Calculated properties

PBEsol gives monoclinic VLiI2F in P2/m, No. 10 a mean bond length between the Li site and its 4 nearest neighbours of 2.885 angstrom.